First-principles data

NaVI3 (space group R-3) / r²SCAN / largest atomic moment 2.69 μB / magnetisation 0.21 T / lead of parallel spins over the best other order 0.0 meV per magnetic atom
MgScTa2N5 (space group Cm) / HSE / calculated least direct gap 2.18 eV